compound	space group	theory	remark	formation energy from the elements [eV per atom]
PbAs2S4	Pnma	r²SCAN	doubtful: it includes the strain energy of another functional's geometry	-0.29